When Co2RhIr in Cm (-2% uniaxial strain along [010]) is calculated with DFT (PBEsol), the V/N is 12.0 Å3/atom.